Calculated properties

| Formula | Symmetry | Case | Method | Result |
|---|---|---|---|---|
| Ni4Ag4Ge | I4/mmm | - | r2SCAN | density of states within about 0.2 eV of the Fermi level 0.715 states/eV per atom; spin polarisation near the Fermi level -42.74 %; largest spin moment on one atom 0.601 μB |
| Cu2ZnPbS2Se2 | Fmm2 | - | MN15-L | density of states within about 0.2 eV of the Fermi level 0.242 states/eV per atom |
| VRuCo2 | P4/mmm | - | HISS | density of states within about 0.2 eV of the Fermi level 0.529 states/eV per atom; mean Fermi velocity 5.160 10⁵ m/s; shear modulus (Hill average) 169.0 GPa; Young's modulus (Hill average) 429.1 GPa; elastic constant C11 444.5 GPa; elastic constant C12 289.1 GPa |
| Pd2P | Fm-3m | - | TPSS | density of states within about 0.2 eV of the Fermi level 0.694 states/eV per atom; mean Fermi velocity 5.601 10⁵ m/s |
| CoPt2Pd2 | I4mm | fixed CoPt2Ni2 cell | mBEEF | density of states within about 0.2 eV of the Fermi level 1.097 states/eV per atom; spin polarisation near the Fermi level -12.09 %; largest spin moment on one atom 2.039 μB |
| ordered LaTe0.5S0.5 | R-3m | - | optB88-vdW | density of states within about 0.2 eV of the Fermi level 0.418 states/eV per atom; mean Fermi velocity 3.417 10⁵ m/s |
| IrB | P4/nmm | - | WC | density of states within about 0.2 eV of the Fermi level 0.326 states/eV per atom; mean Fermi velocity 5.276 10⁵ m/s |
| HfPtPdAg | I-4m2 | - | r2SCAN | density of states within about 0.2 eV of the Fermi level 0.340 states/eV per atom; mean Fermi velocity 5.962 10⁵ m/s |
| Y2Cu3Zn | R-3m | fixed Y2Ir3Zn cell | PBEsol | density of states within about 0.2 eV of the Fermi level 0.655 states/eV per atom; Drude plasma energy (mean over directions) 4.368 eV; Drude plasma energy (in the basal plane) 4.065 eV; Drude plasma energy (along c) 4.918 eV; resistivity times mean free path, ρλ (mean over directions) 12.32 10⁻¹⁶ Ω m²; resistivity times mean free path, ρλ (in the basal plane) 13.91 10⁻¹⁶ Ω m² |
| 1T-titanium ditelluride | - | +1.5% [1-100]/[0001] shear strain | r2SCAN-L | density of states within about 0.2 eV of the Fermi level 0.461 states/eV per atom; mean Fermi velocity 3.673 10⁵ m/s |
| Ti2NiAu | P4mm | +2.4% biaxial strain in the (100) plane, other dimensions held | SCAN+rVV10 | density of states within about 0.2 eV of the Fermi level 0.771 states/eV per atom; mean Fermi velocity 2.828 10⁵ m/s |
| Au3In | I4/mmm | - | SOGGA | density of states within about 0.2 eV of the Fermi level 0.301 states/eV per atom |
| Ti2SSeTe2 | Pm | - | rSCAN | density of states within about 0.2 eV of the Fermi level 0.348 states/eV per atom |
| Ca2ZnNi2 | Immm | (100) plane strained biaxially by +1.6% | OFR2 | density of states within about 0.2 eV of the Fermi level 0.518 states/eV per atom; energy relative to the unstrained cell 2.124 meV/atom; mean in-plane stress, positive in tension 1.316 GPa |
| LaRh2B2O | I4/mmm | +4.5% [110]/[001] shear strain | r2SCAN+SOC | density of states within about 0.2 eV of the Fermi level 0.335 states/eV per atom; energy relative to the unstrained cell 7.385 meV/atom; shear stress 4.136 GPa |
| ZrVP | P-62m | - | HSE06 | density of states within about 0.2 eV of the Fermi level 0.176 states/eV per atom; spin polarisation near the Fermi level -48.19 %; largest spin moment on one atom 1.669 μB |
| RuRhP | F-43m | - | r2SCAN+SOC | density of states within about 0.2 eV of the Fermi level 0.923 states/eV per atom; mean Fermi velocity 4.792 10⁵ m/s |
| Ag2HgSiSe3Te | Cm | - | LDA | density of states within about 0.2 eV of the Fermi level 0.059 states/eV per atom |
| TiV3C2N2 | I4/mmm | - | r2SCAN | density of states within about 0.2 eV of the Fermi level 0.603 states/eV per atom |
| ScMoCr4 | F-43m | - | OFR2 | density of states within about 0.2 eV of the Fermi level 0.632 states/eV per atom |
| Co2AlSi | Fm-3m | - | PBEsol | density of states within about 0.2 eV of the Fermi level 0.369 states/eV per atom; mean Fermi velocity 4.841 10⁵ m/s; spin polarisation near the Fermi level 35.18 %; shear modulus (Hill average) 112.5 GPa; Young's modulus (Hill average) 288.5 GPa; elastic constant C11 333.0 GPa |
| TaNb3Se2 | P4mm | +3% biaxial strain in the (001) plane, other dimensions held | TPSS | density of states within about 0.2 eV of the Fermi level 0.582 states/eV per atom |
| V4B2SnGe | P-6m2 | - | PBEsol | density of states within about 0.2 eV of the Fermi level 0.675 states/eV per atom; shear modulus (Hill average) 93.56 GPa; Young's modulus (Hill average) 237.3 GPa; elastic constant C11 256.9 GPa; elastic constant C12 102.0 GPa; elastic constant C13 139.9 GPa |
| HfRhSi2 | Pmn21 | fixed HfNiSi2 cell | PBEsol | density of states within about 0.2 eV of the Fermi level 0.357 states/eV per atom |